IrAs₂ (P2₁/c, No. 14) (same cell size and shape as CoAs₂) was studied in GW (G₀W₀@HSE06), where its calculated lowest direct bandgap equals 1.901 eV.

InAlPSb (Pmm2) was studied in GGA-PBEsol, where its calculated lowest direct bandgap equals 0.248 eV.

Ba₂HFI₂ (P4̄m2, No. 115) (under uniaxial strain of -0.8% in the [110] direction) was studied in HSE06, where its calculated lowest direct bandgap equals 4.432 eV.

Within HSE06, Ge₃Si₁₁ (R3m, No. 160) is found to have a calculated lowest direct bandgap of 1.944 eV.

Mg2Al2Se3Te2 (P-3m1) was studied in r2SCAN+D3(BJ), where its calculated lowest direct bandgap equals 2.621 eV.

Within LDA, MgGa₂O₄ (Cmcm, No. 63) is found to have a calculated lowest direct bandgap of 2.948 eV.

Within r2SCAN+D3(BJ), InGaS₂ (R3m, No. 160) (biaxially strained by -2% in the (0001) plane) is found to have a calculated lowest direct bandgap of 1.952 eV.

Within HSE06, Mg₂PbS₃ (P3̄m1, No. 164) (biaxially strained by +1% in the (0001) plane) is found to have a calculated lowest direct bandgap of 2.490 eV.

Within HISS, Be₂SSe (I4̄2d, No. 122) (P = 4 GPa) is found to have a calculated lowest direct bandgap of 4.038 eV.

CsIBr₆ (R3̄m, No. 166) was studied in GGA-PBEsol, where its calculated lowest direct bandgap equals 1.168 eV.

Sb₂Se₂Te (R3m, No. 160) (under uniaxial strain of -1.2% in the [11̄00] direction) was studied in HSE06+D3(BJ), where its calculated lowest direct bandgap equals 0.456 eV, its strain energy equals 0.818 meV/atom and its σ (uniaxial, tension positive) equals -0.934 GPa.

CaCu2Te2 (P-3m1) was studied in DD-r2SCANH, where its calculated lowest direct bandgap equals 2.063 eV.

HgAlAsSe (R3m, No. 160) was studied in evGW@r2SCAN, where its calculated lowest direct bandgap equals 1.223 eV.

ZnS (P3m1, No. 156) (biaxially strained by +2.4% in the (0001) plane) was studied in r²SCAN, where its calculated lowest direct bandgap equals 2.507 eV. In the lab, unstrained ZnS (sphalerite, F-43m) shows a band gap of 3.6 eV (at Γ).

Al₂NP (P3m1, No. 156) (biaxially strained by +0.5% in the (0001) plane) was studied in HSE06, where its calculated lowest direct bandgap equals 0.715 eV.

Within HSE06, CdHgZn2Te4 (I-4) is found to have a calculated lowest direct bandgap of 1.358 eV and a harmonic average of the effective mass of holes over crystal directions of 0.191 m₀.

LiCdPTe4 (I-4) (-2.4% uniaxial strain along [110]) was studied in HSE12, where its calculated lowest direct bandgap equals 2.110 eV, its strain energy equals 1.059 meV/atom and its σ (uniaxial, tension positive) equals -0.411 GPa.

Within HSE06, CdHgIn₂F₁₀ (P1̄, No. 2) is found to have a calculated lowest direct bandgap of 4.195 eV.

Within WC, Mg₄HfGe₃O₁₂ (P1̄, No. 2) is found to have a calculated lowest direct bandgap of 3.205 eV.

Sn3Ge2S10 (P-3m1) (-0.8% biaxial strain in the (0001) plane) was studied in r²SCAN, where its calculated lowest direct bandgap equals 1.314 eV.

KLiCdTe₂ (P3m1, No. 156) was studied in r²SCAN, where its calculated lowest direct bandgap equals 1.378 eV.

CsNaTa₂O₆ (Fm3̄m, No. 225) was studied in MGGAC, where its calculated lowest direct bandgap equals 2.655 eV.

K₂ZrCl₂I₄ (C2/m, No. 12) was studied in HSE06, where its calculated lowest direct bandgap equals 2.764 eV and its harmonic average of the effective mass of holes over crystal directions equals 1.060 m₀.

rhombohedral Sb₂Te₃ (under uniaxial strain of -1.6% in the [11̄00] direction) was studied in r2SCAN+D3(BJ), where its calculated lowest direct bandgap equals 0.278 eV.